## Al5/Ti(0001), lowest-energy non-flat-lying structure
GGA-PBEsol results
remark: the program warned about an electronic state; the slab's magnetism may be an artefact
shortest Al-Al distance within the cluster: 2.57 Å
shortest distance to a surface Ti atom: 2.51 Å
net Hirshfeld spin moment on the cluster: 0.0 μB
adhesion energy against the free cluster frozen in this shape (positive if bound): 10.65 eV

## a 6-atom Al cluster on bare β-Mo2N(001), lowest heaped or upright form
GGA-PBEsol results
shortest Al-Al distance within the cluster: 2.62 Å
shortest distance to a surface N atom: 1.96 Å
net Bader charge on the cluster: 2.76 e
net Hirshfeld spin moment on the cluster: 0.0 μB
adhesion energy against the free cluster frozen in this shape (positive if bound): 13.89 eV

## 6-atom Al cluster on the bare α-Al2O3(0001) surface, lowest-energy non-flat-lying structure
r²SCAN+rVV10 results
shortest Al-Al distance within the cluster: 2.48 Å
shortest distance to a surface O atom: 1.89 Å
net Hirshfeld spin moment on the cluster: 0.0 μB
adhesion energy against the free cluster frozen in this shape (positive if bound): 9.02 eV

## Al_3 on clean GaN(10-10), lowest-energy flat-lying configuration
r²SCAN+rVV10 results
remark: the program warned about an electronic state
shortest Al-Al distance within the cluster: 2.65 Å
shortest distance to a surface N atom: 1.94 Å
net Hirshfeld spin moment on the cluster: 0.5 μB
adhesion energy against the free cluster frozen in this shape (positive if bound): 7.13 eV

## 6-atom Al cluster on α-cristobalite SiO2(101) with 4.9 F per 100 Å², lowest-energy non-flat-lying structure
r²SCAN+rVV10 results
shortest Al-Al distance within the cluster: 2.55 Å
shortest distance to a surface F atom: 3.47 Å
net Bader charge on the cluster: 0.11 e
net Hirshfeld spin moment on the cluster: 0.0 μB
adhesion energy against the free cluster frozen in this shape (positive if bound): 0.37 eV

## Al6/Co(0001), lowest-energy flat-lying configuration
RPBE results
shortest Al-Al distance within the cluster: 2.69 Å
shortest distance to a surface Co atom: 2.39 Å
net Bader charge on the cluster: 3.93 e
net Hirshfeld spin moment on the cluster: 0.6 μB
adhesion energy against the free cluster frozen in this shape (positive if bound): 11.38 eV

## a 3-atom Al cluster on bare Ge(100), with buckled dimers (p(2×2)), lowest heaped or upright form
r²SCAN+rVV10 results
shortest Al-Al distance within the cluster: 2.64 Å
shortest distance to a surface Ge atom: 2.51 Å
net Bader charge on the cluster: 2.01 e
net Hirshfeld spin moment on the cluster: 0.4 μB
adhesion energy against the free cluster frozen in this shape (positive if bound): 4.91 eV

## Al_4 on 2D hexagonal BN (monolayer), lowest-energy flat-lying configuration
r²SCAN+rVV10 results
shortest Al-Al distance within the cluster: 2.54 Å
shortest distance to a surface N atom: 3.53 Å
net Bader charge on the cluster: 0.09 e
net Hirshfeld spin moment on the cluster: 2.0 μB
adhesion energy against the free cluster frozen in this shape (positive if bound): 0.47 eV

## a 4-atom Al cluster on Ir(111), lowest heaped or upright form
r²SCAN+rVV10 results
shortest Al-Al distance within the cluster: 2.55 Å
shortest distance to a surface Ir atom: 2.45 Å
net Hirshfeld spin moment on the cluster: 0.0 μB
adhesion energy against the free cluster frozen in this shape (positive if bound): 11.94 eV

## a 2-atom Al cluster on monolayer WS2, lowest flat-lying form
r²SCAN+rVV10 results
shortest Al-Al distance within the cluster: 2.73 Å
shortest distance to a surface S atom: 2.42 Å
net Bader charge on the cluster: 0.90 e
net Hirshfeld spin moment on the cluster: 1.1 μB
adhesion energy against the free cluster frozen in this shape (positive if bound): 1.30 eV

## Al_4 on clean GaAs(110), lowest-energy flat-lying configuration
r²SCAN+rVV10 results
remark: the flat form isn't level
shortest Al-Al distance within the cluster: 2.55 Å
shortest distance to a surface As atom: 2.51 Å
net Bader charge on the cluster: 2.96 e
net Hirshfeld spin moment on the cluster: 0.0 μB
adhesion energy against the free cluster frozen in this shape (positive if bound): 6.47 eV

## Al6/Pt(111), lowest-energy flat-lying configuration
r²SCAN+rVV10 results
shortest Al-Al distance within the cluster: 2.77 Å
shortest distance to a surface Pt atom: 2.40 Å
net Bader charge on the cluster: 8.27 e
net Hirshfeld spin moment on the cluster: 0.0 μB
adhesion energy against the free cluster frozen in this shape (positive if bound): 22.12 eV

## 4-atom Al cluster on the bare, p(2×2)-reconstructed Si(100) surface with buckled dimers, lowest-energy flat-lying configuration
r²SCAN+rVV10 results
remark: the flat form isn't level
shortest Al-Al distance within the cluster: 2.57 Å
shortest distance to a surface Si atom: 2.44 Å
net Bader charge on the cluster: 3.40 e
net Hirshfeld spin moment on the cluster: 0.0 μB
adhesion energy against the free cluster frozen in this shape (positive if bound): 9.88 eV

## a 6-atom Al cluster on monolayer 1T-PtSe2, lowest heaped or upright form
r²SCAN+rVV10 results
shortest Al-Al distance within the cluster: 2.54 Å
shortest distance to a surface Se atom: 2.44 Å
net Bader charge on the cluster: 4.59 e
net Hirshfeld spin moment on the cluster: 0.0 μB
adhesion energy against the free cluster frozen in this shape (positive if bound): 5.47 eV

## a 6-atom Al cluster on bare TiN(100), lowest flat-lying form
r²SCAN+rVV10 results
shortest Al-Al distance within the cluster: 2.85 Å
shortest distance to a surface N atom: 1.95 Å
net Bader charge on the cluster: 2.42 e
net Hirshfeld spin moment on the cluster: 0.0 μB
adhesion energy against the free cluster frozen in this shape (positive if bound): 10.61 eV

## Al_5 cluster adsorbed on a freestanding MoS2 monolayer with a top-side S vacancy concentration of 1/16, lowest-energy flat-lying configuration
r²SCAN+rVV10 results
remark: the flat form isn't level
shortest Al-Al distance within the cluster: 2.64 Å
shortest distance to a surface S atom: 2.43 Å
net Bader charge on the cluster: 2.83 e
net Hirshfeld spin moment on the cluster: 0.6 μB
adhesion energy against the free cluster frozen in this shape (positive if bound): 5.19 eV